Within r2SCAN, of the electrons alone, at long wavelengths, AlBeF6Li (P1) is found to have an optical index n of 1.322 and a Δn of 0.011.